cubic ordered Mg0.25Zn0.75Se in No. 215, Bi-for-Mg substitution, atomically ordered alloy by HSE06 (remark: spin-orbit coupling matters here, and is left out; the host's gap may be too narrow) -> ε(0/+) − Ev 2.30 eV, Ec − ε(0/+) 0.34 eV
NbOI2-type monolayer of TaOBrI (Br above, I below), energy-minimized from a polar starting model by r2SCAN+rVV10 (remark: this method missed its lab check; it has no polar well) -> polar displacement of the metals along the metal-oxygen chain axis 0.001 Å
TiSi2 in Cmcm, Be migration by the vacancy mechanism, on Si's site, paired with a vacancy of Si, axes a < c < b by RPBE on r2SCAN geometries (remark: the same calculation in r2SCAN missed its lab check) -> activation energy of diffusion at a fixed vacancy concentration 1.25 eV
amorphous SiO2 with 4.1 OH per nm², gain peak (mostly the Si-O stretch of OH bonded to Si) in the infrared difference spectrum (after less before, reacting groups only, field normal to the surface, 20 cm-1 line width) of the step (O)2Hf(NEtMe)2* + H2O → (O)2Hf(NEtMe)(OH)* + HNEtMe (earlier: Hf(NEtMe)4 binds at O-H and loses NEtMe as HNEtMe, then the grafted group loses NEtMe as HNEtMe to another O-H), 1.5 nm² cell by r2SCAN+rVV10 (remark: such values missed their lab check in r2SCAN+rVV10; one small patch, and a learned potential made the glass; the product may have lower forms) -> harmonic normal-mode frequency 1018 cm⁻¹
a free-standing (101) film of 8 cation layers cut from polar orthorhombic (Pca21) HfO2, polar axis c, with 3 × (O added as a peroxide) on each face per 36 Å² cell by r2SCAN+rVV10 (remark: not checked against measurements) -> polar displacement Δz (cation minus anion) in the central layers of the slab, toward the positive surface 0.079 Å
beta-Ga2O3 in C2/m, Ca on Ga's site next to In on Ga's site, charge -1, on the Ga site with 6 O at 1.94 to 2.07 Å, atom: Ca with 6 O at 2.16 to 2.33 Å, part of the defect by r2SCAN -> ground-state Bader charge of Ca 1.55 e
otherwise H-covered Si(001)-2×1, band of the Ge-H stretch of GeH bonded to three Si (one mode per cell) at the reacting site before the step Br* + H* → HBr(g) (at neighbouring atoms of two dimers in one row (Ge-Br and Ge-H)), 2.4 nm² cell by rev-vdW-DF2 -> harmonic normal-mode frequency 2000 cm⁻¹
aqueous Y(OH)F(H2O)-OY(OH)2(H2O) + H3PO4 reaction (Y–O cleavage, Y2O3 cluster model), pathway with the entering group first bound to the metal, at 1 M etchant with 3 more explicit waters by PBE0-D3(BJ)/SMD//B3LYP-D4 (remark: this method missed its lab check; the change with temperature is unreliable; the vibrations don't confirm a saddle; the metal has fewer neighbors than in many solids, so may react far more easily than its film; the metal may hold too few waters; ωB97M-V's barriers on metals are below measured ones; forms with a further bridge, which can be much lower, were left out) -> log10(k_Eyring/s⁻¹) per bond at 80 °C with 1 mol/L etchant 6.8, log10(k_Eyring/s⁻¹) per bond at 160 °C with 1 mol/L etchant 7.7